First-principles data

With r2SCAN meta-GGA, we obtain for MnInO(AsO$_{4}$) (No. 15) (remark: not an altermagnet) a current spin polarization along the optimal direction of 0.00 %, a maximum altermagnetic spin splitting of 0.00 eV and a mean altermagnetic spin-splitting energy ⟨ΔE⟩ of 0.000 eV.
Calculations on SrSmCrRuO$_{6}$ (No. 4) with r2SCAN meta-GGA yield a current spin polarization along the optimal direction of 0.00 %, a maximum altermagnetic spin splitting of 0.00 eV, a mean altermagnetic spin-splitting energy ⟨ΔE⟩ of 0.000 eV and an energy gain of the most stable altermagnetic configuration over the lowest non-altermagnetic one of -64.7 meV per magnetic atom.
With r2SCAN+U, we obtain for manganese cordierite Mn$_{2}$Al$_{4}$Si$_{5}$O$_{18}$ a current spin polarization along the optimal direction of 0.00 %, a maximum altermagnetic spin splitting of 0.00 eV, a mean altermagnetic spin-splitting energy ⟨ΔE⟩ of 0.000 eV and an energy gain of the most stable altermagnetic configuration over the lowest non-altermagnetic one of -0.1 meV per magnetic atom.
Calculations on AlOsO4 (P21/c) with r2SCAN meta-GGA (remark: not an altermagnet) yield a current spin polarization along the optimal direction of 0.00 %, a maximum altermagnetic spin splitting of 0.00 eV and a mean altermagnetic spin-splitting energy ⟨ΔE⟩ of 0.000 eV.
Calculations on LaTmMn$_{2}$C$_{2}$ (No. 115) with r2SCAN meta-GGA (remark: not an altermagnet) yield a current spin polarization along the optimal direction of 0.00 %, a maximum altermagnetic spin splitting of 0.00 eV and a mean altermagnetic spin-splitting energy ⟨ΔE⟩ of 0.000 eV.
Calculations on Ni$_{2}$O(PO$_{4}$) (No. 141) with r2SCAN+U (remark: not an altermagnet) yield a current spin polarization along the optimal direction of 0.00 %, a maximum altermagnetic spin splitting of 0.00 eV and a mean altermagnetic spin-splitting energy ⟨ΔE⟩ of 0.000 eV.
Calculations on MgMoO$_{3}$ (No. 9) with r2SCAN+U (remark: not an altermagnet) yield a current spin polarization along the optimal direction of 0.00 %, a maximum altermagnetic spin splitting of 0.00 eV and a mean altermagnetic spin-splitting energy ⟨ΔE⟩ of 0.000 eV.
Calculations on hexagonal Ce$_{2}$O$_{3}$ with r2SCAN+U (remark: not an altermagnet) yield a current spin polarization along the optimal direction of 0.00 %, a maximum altermagnetic spin splitting of 0.00 eV and a mean altermagnetic spin-splitting energy ⟨ΔE⟩ of 0.000 eV.
With r2SCAN+U, we obtain for LiCr$_{2}$NbVO$_{8}$ (No. 9) (remark: not an altermagnet, but too close in energy to one to be ranked) a current spin polarization along the optimal direction of 0.00 %, a maximum altermagnetic spin splitting of 0.00 eV and a mean altermagnetic spin-splitting energy ⟨ΔE⟩ of 0.000 eV.
With r2SCAN+U, we obtain for BaCu$_{2}$O$_{3}$ (No. 141) (remark: not an altermagnet) a current spin polarization along the optimal direction of 0.00 %, a maximum altermagnetic spin splitting of 0.00 eV and a mean altermagnetic spin-splitting energy ⟨ΔE⟩ of 0.000 eV.
Calculations on Cr$_{2}$Nb$_{3}$WO$_{12}$ (No. 109) with r2SCAN+U yield a current spin polarization along the optimal direction of 0.00 %, a maximum altermagnetic spin splitting of 0.00 eV, a mean altermagnetic spin-splitting energy ⟨ΔE⟩ of 0.000 eV and an energy gain of the most stable altermagnetic configuration over the lowest non-altermagnetic one of -3.9 meV per magnetic atom.
Calculations on WTcO$_{4}$ (No. 109) with r2SCAN meta-GGA (remark: not an altermagnet) yield a current spin polarization along the optimal direction of 0.00 %, a maximum altermagnetic spin splitting of 0.00 eV and a mean altermagnetic spin-splitting energy ⟨ΔE⟩ of 0.000 eV.
Calculations on Fe$_{2}$F$_{7}$ (No. 74) with r2SCAN+U yield a current spin polarization along the optimal direction of 0.00 %, a maximum altermagnetic spin splitting of 0.00 eV, a mean altermagnetic spin-splitting energy ⟨ΔE⟩ of 0.000 eV and an energy gain of the most stable altermagnetic configuration over the lowest non-altermagnetic one of -1.8 meV per magnetic atom.
With r2SCAN meta-GGA, we obtain for Mn5Co2Al (P4/mmm) (remark: not an altermagnet) a current spin polarization along the optimal direction of 0.00 %, a maximum altermagnetic spin splitting of 0.00 eV and a mean altermagnetic spin-splitting energy ⟨ΔE⟩ of 0.000 eV.
Calculations on Fe2CN (P-42m) with r2SCAN meta-GGA (remark: not an altermagnet) yield a current spin polarization along the optimal direction of 0.00 %, a maximum altermagnetic spin splitting of 0.00 eV and a mean altermagnetic spin-splitting energy ⟨ΔE⟩ of 0.000 eV.
With r2SCAN+U, we obtain for Nb$_{2}$MoO$_{6}$ (No. 13) (remark: not an altermagnet) a current spin polarization along the optimal direction of 0.00 %, a maximum altermagnetic spin splitting of 0.00 eV and a mean altermagnetic spin-splitting energy ⟨ΔE⟩ of 0.000 eV.
With r2SCAN meta-GGA, we obtain for CaYMnZrO$_{6}$ (No. 9) (remark: not an altermagnet) a current spin polarization along the optimal direction of 0.00 %, a maximum altermagnetic spin splitting of 0.00 eV and a mean altermagnetic spin-splitting energy ⟨ΔE⟩ of 0.000 eV.
With r2SCAN+U, we obtain for CuTiO$_{3}$ (No. 9) (remark: not an altermagnet) a current spin polarization along the optimal direction of 0.00 %, a maximum altermagnetic spin splitting of 0.00 eV and a mean altermagnetic spin-splitting energy ⟨ΔE⟩ of 0.000 eV.
With r2SCAN meta-GGA, we obtain for CeAgSe$_{2}$ (No. 109) (remark: not an altermagnet, but too close in energy to one to be ranked) a current spin polarization along the optimal direction of 0.00 %, a maximum altermagnetic spin splitting of 0.00 eV and a mean altermagnetic spin-splitting energy ⟨ΔE⟩ of 0.000 eV.
Calculations on InVI$_{3}$ (No. 62) with r2SCAN+U+rVV10 (remark: not an altermagnet) yield a current spin polarization along the optimal direction of 0.00 %, a maximum altermagnetic spin splitting of 0.00 eV and a mean altermagnetic spin-splitting energy ⟨ΔE⟩ of 0.000 eV.
With r2SCAN+U+rVV10, we obtain for CuAl$_{2}$O$_{4}$ (No. 132) (remark: not an altermagnet, but too close in energy to one to be ranked) a current spin polarization along the optimal direction of 0.00 %, a maximum altermagnetic spin splitting of 0.00 eV and a mean altermagnetic spin-splitting energy ⟨ΔE⟩ of 0.000 eV.
Calculations on Gd$_{3}$In$_{5}$O$_{12}$ (No. 230) with r2SCAN meta-GGA (remark: not an altermagnet, but too close in energy to one to be ranked) yield a current spin polarization along the optimal direction of 0.00 %, a maximum altermagnetic spin splitting of 0.00 eV and a mean altermagnetic spin-splitting energy ⟨ΔE⟩ of 0.000 eV.
With r2SCAN+U, we obtain for CrVO4 (Pmn21) (remark: not an altermagnet) a current spin polarization along the optimal direction of 0.00 %, a maximum altermagnetic spin splitting of 0.00 eV and a mean altermagnetic spin-splitting energy ⟨ΔE⟩ of 0.000 eV.
With r2SCAN+U, we obtain for CuVO$_{3}$ (No. 161) (remark: not an altermagnet) a current spin polarization along the optimal direction of 0.00 %, a maximum altermagnetic spin splitting of 0.00 eV and a mean altermagnetic spin-splitting energy ⟨ΔE⟩ of 0.000 eV.